DFT results

aqueous-phase hydrolysis of the Ga-P linkage by H3O⁺ in the Ga(OH)2(H2O)-PH2 cluster representing GaP, 1 further explicit water, etchant at 1 mol/L, hydrolysis by ωB97M-V/C-PCM//B3LYP-D4 (remark: this method missed its lab check; the metal has fewer neighbors than in many solids, so may react far more easily than its film; the metal may hold too few waters; with so few waters the separated reactants lie too high, so the etchant seems too reactive; ωB97M-V's barriers on metals are below measured ones) → maximum Gibbs energy rise from the reactants or any minimum to a later transition state at 25 °C 68.6 kJ/mol, log10 k (Eyring, per bond, k in s⁻¹, 25 °C, 1 M etchant) 0.8
aqueous Si-H hydrolysis of the SiGe model cluster SiH2(GeH3)-H by H2O, direct pathway with no adduct intermediate, in pure water, 3 extra water molecules treated explicitly by ωB97M-V/SMD//B3LYP-D4 (remark: this method missed its lab check) → maximum Gibbs energy rise from the reactants or any minimum to a later transition state at 25 °C 130.4 kJ/mol, lg(k/s⁻¹) per bond from Eyring theory in pure H2O at 25 °C -10.1
reaction of the silicon oxynitride model cluster Si(OSiH3)2(NH2)-OSiH3 with HF and H3O⁺ in water to break the Si–O bond, reactants plus 3 explicit H2O, preformed etchant complex conc. 1 M, associative mechanism by ωB97M-V/C-PCM//B3LYP-D4 (remark: this method missed its lab check; probably overstates the barrier, as another protonated group would leave first) → maximum Gibbs energy rise from the reactants or any minimum to a later transition state at 25 °C 35.0 kJ/mol, lg(k/s⁻¹) per bond from Eyring theory at 25 °C and c(preassociated etchant) = 1 mol/L 6.7
Si-H bond oxidation by H2O2 in water (SiGe cluster model Si(GeH3)(OH)2-H), 1 M etchant, 3 extra explicit solvent waters, competing path to the lowest found, oxidation in multiple steps by LC-ωPBE-D3(BJ)/SMD//B3LYP-D4 (remark: this method missed its lab check) → maximum Gibbs energy rise from the reactants or any minimum to a later transition state at 25 °C 145.8 kJ/mol